| crystal | system | method | remark | ¹¹⁵In nuclear quadrupole coupling constant (C_Q) [MHz] | asymmetry parameter of the nuclear quadrupole interaction |
|---|---|---|---|---|---|
| a-InGaZnO₄ (low density, 4.75 g/cc) | In atom (neighbours O at 2.09, 2.18, 2.21, 2.29 and 2.29 Å; nearest metal Ga at 2.96 Å; 1.85 Å from the defect) at an O vacancy (charge +2; the missing O was bonded to 2 In and 1 Ga; nearest metals In at 1.9 Å, In at 2.5 Å, Ga at 2.7 Å, Ga at 3.4 Å and In at 3.8 Å) | r²SCAN | such values missed their lab check, which had only other elements; a learned potential made the glass | -252 | 0.39 |